First-principles data

When Ta2Ni2RuSi (Cmcm) is calculated with r²SCAN, the bulk modulus is 259 GPa.

When Ti3PbBa4O12 (Imm2, #44) is calculated with r²SCAN, the volume is 13.6 Å³/atom.